Calculated properties

Crystal; Space group; System; Theory; Remark; Result
removal of NCO from gaseous TeCl(NCO) to leave TeCl; -; -; B2GP-PLYP-D3(BJ)//ωB97X-D3(BJ); not checked against measurements; bond dissociation energy at 0 K 2.57 eV
CoCp2 adsorbed on amorphous HfO2 with 6.7 OH per nm²; -; adsorbed without dissociation, 0.84/nm²; r2SCAN+rVV10; one small patch, and a learned potential made the glass; "deformation energy of the surface 0.04 eV; deformation energy of the adsorbate 0.03 eV; interaction energy of the deformed adsorbate and surface -1.09 eV; nonlocal dispersion term of the adsorption energy -0.62 eV"
Mo(110) slab with a p(2×1) array of O adatoms in threefold-coordinated hollows (½ monolayer); -; C atom (bonded to 3 H and C) of intact adsorbed EtOH, 0.89 nm⁻² coverage; r2SCAN ΔSCF on r2SCAN+rVV10 geometries; "not checked against measurements; the hole is probably overscreened in this small cell"; "core-level C 1s binding-energy shift (relative to C bonded to 3 H and C in gaseous EtOH, after adding the adsorbate-free surface's work function) 0.16 eV; final-state (screening) part of the C 1s shift (relative to C bonded to 3 H and C in gaseous EtOH, after adding the adsorbate-free surface's work function) -1.51 eV"
alpha-quartz SiO2; P3221; C on Si's site next to Ge on Si's site, charge -1, spin 1/2, about C1 symmetry, nucleus: O with 1 Si at 1.58 Å and 1 Ge at 1.80 Å, 1.8 Å from the atom with the most spin; HSE; this charge is never the stable one; net p spin on the atom (in its PAW sphere) 0.017 electrons